{"formula": "Cu", "sg": "Fm-3m", "case": "unsupported (100) film with a thickness of 1.43 nm, made, at 300 K, for charge transport in the [011] direction in a slab of 8 atomic planes", "xc": "RPBE on rescaled r2SCAN geometries", "remark": "not checked against measurements", "conductance per unit width in the ballistic limit (Fermi energy shifted by -0.2 eV) [G₀/nm]": 20.3, "conductance per unit width in the ballistic limit (Fermi energy shifted by -0.1 eV) [G₀/nm]": 20.2, "conductance per unit width in the ballistic limit (Fermi energy shifted by +0.1 eV) [G₀/nm]": 20.9, "conductance per unit width in the ballistic limit (Fermi energy shifted by +0.2 eV) [G₀/nm]": 21.2}
{"formula": "RuAl", "sg": "Pm-3m", "case": "unsupported (110) film with a thickness of 0.63 nm, made, 3 atomic planes, ordered array of 7.9 O adatoms per nm² on the upper surface, at 300 K, current flow in the [1-10] direction", "xc": "PBEsol on rescaled r2SCAN geometries", "remark": "not checked against measurements; functionals differ widely on its moments", "conductance per unit width in the ballistic limit (Fermi energy shifted by -0.2 eV) [G₀/nm]": 6.64, "conductance per unit width in the ballistic limit (Fermi energy shifted by -0.1 eV) [G₀/nm]": 6.91, "conductance per unit width in the ballistic limit (Fermi energy shifted by +0.1 eV) [G₀/nm]": 6.25, "conductance per unit width in the ballistic limit (Fermi energy shifted by +0.2 eV) [G₀/nm]": 5.47}
{"formula": "MoSi2", "sg": "I4/mmm", "case": "unsupported (110) film with a thickness of 0.45 nm, made, at 300 K, for charge transport in the [1-10] direction in a slab of 2 atomic planes", "xc": "r2SCAN meta-GGA", "remark": "not checked against measurements", "ballistic electrical conductance per unit transverse length [G₀/nm]": 3.99, "area-normalized ballistic conductance [×10¹⁵ S/m²]": 0.683, "ballistic conductance per area normalized to the bulk value": 6.07, "conductivity normalised by its bulk value at the same constant τ": 5.00}
{"formula": "TaAs", "sg": "I41md", "case": "unsupported (100) film with a thickness of 1.21 nm, made, at 300 K, for charge transport in the [010] direction in a slab of 7 atomic planes", "xc": "PBEsol on rescaled r2SCAN geometries", "remark": "not checked against measurements; functionals differ widely on its moments", "ballistic electrical conductance per unit transverse length [G₀/nm]": 3.45, "area-normalized ballistic conductance [×10¹⁵ S/m²]": 0.223, "ballistic conductance per area normalized to the bulk value": 5.51, "conductivity normalised by its bulk value at the same constant τ": 2.53}
{"formula": "Ag", "sg": "Fm-3m", "case": "unsupported (111) film with a thickness of 3.08 nm, made, at 300 K, for charge transport in the [1-21] direction in a slab of 13 atomic planes", "xc": "r2SCAN meta-GGA", "remark": "not checked against measurements", "ballistic electrical conductance per unit transverse length [G₀/nm]": 33.6, "area-normalized ballistic conductance [×10¹⁵ S/m²]": 0.844, "ballistic conductance per area normalized to the bulk value": 0.973, "conductivity normalised by its bulk value at the same constant τ": 0.948}
{"formula": "IrAl", "sg": "Pm-3m", "case": "unsupported (110) film with a thickness of 0.85 nm, made, at 300 K, for charge transport in the [001] direction in a slab of 4 atomic planes", "xc": "RPBE on rescaled r2SCAN geometries", "remark": "not checked against measurements", "ballistic electrical conductance per unit transverse length [G₀/nm]": 9.17, "area-normalized ballistic conductance [×10¹⁵ S/m²]": 0.829, "ballistic conductance per area normalized to the bulk value": 2.40, "conductivity normalised by its bulk value at the same constant τ": 2.10}
{"formula": "Al3Sc", "sg": "Pm-3m", "case": "unsupported (111) film with a thickness of 1.89 nm, made, 8 atomic planes, ordered array of 3.5 H adatoms per nm² on the upper surface, at 300 K, current flow in the [1-21] direction", "xc": "PBEsol on rescaled r2SCAN geometries", "remark": "not checked against measurements", "conductance per unit width in the ballistic limit (Fermi energy shifted by -0.2 eV) [G₀/nm]": 9.95, "conductance per unit width in the ballistic limit (Fermi energy shifted by -0.1 eV) [G₀/nm]": 8.75, "conductance per unit width in the ballistic limit (Fermi energy shifted by +0.1 eV) [G₀/nm]": 9.11, "conductance per unit width in the ballistic limit (Fermi energy shifted by +0.2 eV) [G₀/nm]": 9.07}
{"formula": "NiSi", "sg": "Pnma", "case": "unsupported (010) film with a thickness of 1.17 nm, made, 7 atomic planes, ordered array of 3.5 N adatoms per nm² on the upper surface, at 300 K, current flow in the [001] direction", "xc": "RPBE on rescaled r2SCAN geometries", "remark": "not checked against measurements", "conductance per unit width in the ballistic limit (Fermi energy shifted by -0.2 eV) [G₀/nm]": 5.27, "conductance per unit width in the ballistic limit (Fermi energy shifted by -0.1 eV) [G₀/nm]": 4.59, "conductance per unit width in the ballistic limit (Fermi energy shifted by +0.1 eV) [G₀/nm]": 5.15, "conductance per unit width in the ballistic limit (Fermi energy shifted by +0.2 eV) [G₀/nm]": 5.23}